Simulation summary

At the HSE06 level, the point defect V_{O}⁰ in Ti3PtO (I4/mcm, #140) (simulation box of 40 atoms) shows a DOS near E_F (about ±0.4 eV) of 0.664 states/eV per atom. According to r2SCAN+D3(BJ), Bi4TeSe3S2 (Cm, #8) has a formation energy of -0.43 eV atom⁻¹. At the r²SCAN level, the (10-10) face of BaGdO3 (R-3c, #167) (7.1-Å-thick slab) shows a surface energy σ of 0.93 J/m^2. According to GGA-PBEsol, Hf12TeS3 (P1, #1) has a DOS near E_F (about ±0.4 eV) of 0.699 states/eV per atom and an alloy formation enthalpy from the I-4 parent compounds Hf3Te and Hf3S of 24.28 meV atom⁻¹. At the r2SCAN+D3(BJ) level, the point defect Sb_{Si} in YCuSi (Pmmm, #47) (sublattice concentration 1/8) shows a DOS near E_F (about ±0.4 eV) of 0.438 states/eV per atom. According to GGA-PBEsol, the (110) face of Gd3CuO6 (P-1, #2) (5.9-Å-thick slab) has a maximum local spin moment of 6.825 μ_B. According to GGA-PBEsol, a (11-20) film of In3Te2 (about 9 Å thick) has a DOS near E_F (about ±0.2 eV) of 0.386 states/eV per atom. At the MACE-MPA-0 (machine-learned potential) level, the (100) surface of AuAsO4 (I-4) (9.0 Å film) shows a surface energy σ of 0.31 J/m^2. At the BEEF-vdW level, Ti2ZnGa (P4/mmm, #123) shows a DOS near E_F (about ±0.4 eV) of 0.873 states/eV per atom. At the HSE06 level, the (010) face of SrCuMnTe3 (P21/m, #11) (6.2-Å-thick slab) (remark: doubtful: it includes the strain energy of another functional's geometry) shows a surface energy σ of 0.37 J/m^2. At the HSE06 level, Pb substituting for Ta (site 3 of 3) in Ta5W3 (P4/mmm) (1 in 20) shows a DOS near E_F (about ±0.4 eV) of 0.695 states/eV per atom. According to r2SCAN+D3(BJ), the point defect Zn_{Au} in gold(II) fluoride (Cmce, #64) (sublattice concentration 1/8) has a lattice parameter a of 5.881 Å, a b-axis length of 5.906 Å, a c lattice constant of 5.079 Å, an average distance from the impurity site to the 4 nearest atoms of 1.973 Å and a volumetric strain based on volume per atom of -3.344 %. According to HSE06, Ta3Ti2C5 (R-3m, #166) has a DOS near E_F (about ±0.4 eV) of 0.235 states/eV per atom. According to MS-PBEl, a (001) thin film of SrMg2Ag (thickness of about 13 Å, with substitution of the outermost Mg by Cd) has a work function of 3.45 eV. At the HSE06 level, the (110) surface of Cs2CrF6 (Fm-3m) (9.4 Å film) shows a magnetic moment per atom of 0.22 μB per atom. At the r2SCAN+SOC level, the point defect V_{Sc}⁰ (5-fold site) in Sc8As3PTe3 (R-3m, #166) (30-atom cell, chemical potentials of the pure elements) (remark: doubtful: it includes the strain energy of another functional's geometry) shows a formation energy of 2.18 eV.